Simulation summary

Y2ScRh3, slab cut parallel to the (010) plane, t_film ≈ 14 Å, surface ∥ parent {110}_cubic; HSE06; work function Φ: 3.4 eV
SrPtAgGa2 in P4/nmm, (100) facet, 4.4 Å thick film; r2SCAN-L (remark: doubtful: it includes the strain energy of another functional's geometry); surface energy: 0.8 J/m²
HfCrSi in Pnma, (010) facet, 3.4 Å thick film; r2SCAN; work function Φ: 4.0 eV
V3Mo2Rh in P4/mmm, (101) facet, 5.7 Å thick film; r2SCAN; work function Φ: 3.8 eV
Hf2V3Fe in R-3m, neutral Hf-site vacancy, 24-atom supercell, elemental reference states; PET-OMat-S (machine-learned potential); formation energy E_f: 3.8 eV
Sc4Os7Ge6 in Im-3m, substitutional Ti on the Sc site, 1-in-8 replacement; SOGGA; N(E) within ~0.4 eV of E_F: 0.664 states/eV per atom
Sr8AsP5 in I-4, neutral P vacancy (site 2 of 2), 28-atom cell; HSEsol; N(E) within ~0.4 eV of E_F: 0.395 states/eV per atom
Al3As2Sb in Pmn21, substitutional Be on the Al site (next to 4 As), 1-in-12 replacement; r2SCAN+D3(BJ) (remark: doubtful); substitutional energy: 1.3 eV